Simulation summary

Formula, Space group, Method, ⟨d⟩ from the Ir site to its 9 NNs [angstrom]
Hf4Ir3Au, Pm, r²SCAN, 2.824
ordered Hf2IrAs0.75P0.25, Cm, r²SCAN, 2.757